Simulation summary

Calculations on Ag2GeTeO6 [R3, rhombohedral] (fixed Ag2SiTeO6 cell) with MACE-MPA-0 (machine-learned potential) yield a softest optical mode frequency at q = 0 (negative if unstable) of 79.06 cm^-1.
Calculations on strontium metatantalate [C2/m, monoclinic] with r2SCAN+D3(BJ) yield a softest optical mode frequency at q = 0 (negative if unstable) of 106.2 cm^-1, a mean high-frequency relative permittivity of 3.629 and a polarization-averaged long-wavelength refractive index of 1.905.
Calculations on cubic dirubidium telluride with DFT-HSE06 yield a computed direct band gap of 2.853 eV.
With DFT-PBEsol, we obtain for SrHfP2O8 [C2/m] (remark: doubtful) a hole conductivity effective mass (directional harmonic mean) of 5.013 m₀.
With DFT-r2SCAN, we obtain for Ba2NBr [R-3m, rhombohedral] an average volume per atom of 29.3 Å³/atom.
Calculations on NbPd2Pt [P4/mmm, tetragonal] with DFT-r2SCAN yield a ΔEf of -0.41 eV atom⁻¹.
With rSCAN, we obtain for Ca4PAsO [I4mm, tetragonal] (remark: doubtful: it includes the strain energy of another functional's geometry) a ΔEf of -1.91 eV atom⁻¹.
With DFT-PBEsol, we obtain for CaMgGe [Pnma, orthorhombic] an average volume per atom of 22.7 Å³/atom.
With DFT-HSE06, we obtain for Au3Zn [Pm-3m] a ΔEf of -0.15 eV atom⁻¹.
With DFT-r2SCAN, we obtain for B4PAs2Sb [Pmm2] a ρ of 5.068 g/cm^3, a nearest-neighbor distance averaged over all atoms of 2.037 Å, a lattice constant a of 3.420 Å, a cell parameter along the b axis of 6.856 Å, a length of lattice vector c of 4.833 Å and an average distance from the B site to its 4 nearest neighbors of 2.099 Å.
Calculations on FrCs4HBr4 [I4/m] (+3% uniaxial strain along [100]) with DFT-r2SCAN yield a computed direct band gap of 3.578 eV.
With MS2, we obtain for Zr2TiAu [P4/mmm, tetragonal] (under biaxial strain of +0.8% in the (100) plane) (remark: doubtful) an average Fermi velocity of 2.448 10⁵ m/s.
With DFT (LDA), we obtain for K2CaH3F [Immm] (+0.5% biaxial strain in the (001) plane) an average volume per atom of 17.6 Å³/atom.
With GW (G0W0 from HSE06), we obtain for In2BiSbS6 [Pmn21, orthorhombic] a computed direct band gap of 2.687 eV.
With DFT-HSE06, we obtain for W3TiV2C6 [P3m1, trigonal] an average volume per atom of 9.7 Å³/atom.
Calculations on CaPbC4N4S4 [C2, monoclinic] with PET-OMAD-S (machine-learned potential) yield a softest optical mode frequency at q = 0 (negative if unstable) of 40.12 cm^-1.
Calculations on SrMgZn2F8 [Cmmm] (+2.4% biaxial strain in the (001) plane, other dimensions held) with DFT-r2SCAN yield a computed band gap of 5.45 eV.
With DFT-r2SCAN, we obtain for RbKZnO2 [I4mm, tetragonal] a hole conductivity effective mass (directional harmonic mean) of 2.294 m₀.
With HISS, we obtain for V3PdCu [Fmm2] an electronic density of states near the Fermi level (within about 0.4 eV) of 0.532 states/eV per atom.
With evGW0@PBEsol, we obtain for Mg2ZnO3 [I4/mmm] (+2.4% uniaxial strain along [110]) a computed band gap of 4.82 eV.
Calculations on KBe2BO3F2 [R32, rhombohedral] ((10-10)-plane biaxial strain: -2.25%, cell clamped out of plane) with DFT-r2SCAN yield a strain-induced change in total energy of 5.909 meV atom⁻¹ and a mean in-plane normal stress in the tension-positive convention of -3.786 GPa.
Calculations on MoVS4 [P-6m2] with DFT (LDA) (remark: doubtful: it includes the strain energy of another functional's geometry) yield a ΔEf of -1.07 eV atom⁻¹.
Calculations on BaSrNi4 [Immm, orthorhombic] with DFT-r2SCAN yield a ρ of 6.152 g/cm^3, a nearest-neighbor distance averaged over all atoms of 2.598 Å, a lattice constant a of 3.973 Å, a cell parameter along the b axis of 6.889 Å, a length of lattice vector c of 9.068 Å and an average distance from the Ni site to its 3 nearest neighbors of 2.296 Å.
With DFT-r2SCAN, we obtain for ScZrNi4Al2 [P-6m2] a ΔEf of -0.62 eV atom⁻¹.
With DFT-r2SCAN, we obtain for CdSc2Ag [P4/mmm, tetragonal] (fixed CdY2Ag cell) a nearest-neighbor distance averaged over all atoms of 3.152 Å and an average distance from the Sc site to its 14 nearest neighbors of 3.401 Å.
With DFT-r2SCAN, we obtain for BaLaNi2Bi2 [P-3m1, trigonal] an average volume per atom of 27.4 Å³/atom.
Calculations on B3N2P [Imm2, orthorhombic] with PET-MAD-S 1.6 (machine-learned potential) yield a softest optical mode frequency at q = 0 (negative if unstable) of 403.7 cm^-1, an average κL at 300 K of 129.6 W m-1 K-1 and a mean phonon thermal conductivity κph at 300 K, excluding phonon-isotope scattering of 143.3 W m-1 K-1.
Calculations on InAl3AsSb3 [Cm] with r2SCAN+D3(BJ) yield a ΔEf of -0.27 eV atom⁻¹.
Calculations on Na2YBiTe4 [P2/m] with DFT-r2SCAN yield a lattice constant a of 7.749 Å, a cell parameter along the b axis of 4.455 Å, a length of lattice vector c of 7.950 Å, a ρ of 5.463 g/cm^3, a nearest-neighbor distance averaged over all atoms of 3.149 Å and a conventional unit-cell parameter β of 108.9 deg.
Calculations on BaZnGa2Al [I-4m2, tetragonal] (+1% [001] uniaxial strain) with DFT-r2SCAN yield a lattice constant a of 4.438 Å, a length of lattice vector c of 11.26 Å, a ρ of 5.528 g/cm^3, a nearest-neighbor distance averaged over all atoms of 2.811 Å, a shortest Al–neighbor distance in the first coordination shell of 2.660 Å and a longest center-to-vertex distance in the Al coordination polyhedron of 2.660 Å.
With DFT-PBEsol, we obtain for V6PtMg [Pm-3, cubic] a ΔEf of -0.04 eV atom⁻¹.
With SevenNet-l3i5 (machine-learned potential), we obtain for RbMgAuSe2 [P2/c, monoclinic] (remark: without LO-TO splitting) a maximum zone-center phonon frequency (no LO-TO splitting) of 288 cm^-1.